DFT results

formula, system, method, effective coordination number of F, mean bond length of F [Å]
polar orthorhombic (Pca21) ZrO2 with Gd on 3.12% of the cation sites and F on 1.56% of the anion sites, "stress-free, one quasi-random Zr31GdO63F cell", r2SCAN+rVV10, 3.0, 2.216